DFT results

Formula	Space group	Theory	Density [g/cm³]	Energy relative to the most stable decomposition products [meV per atom]
Co2V2O7	P21/c	r²SCAN+U	4.28	-8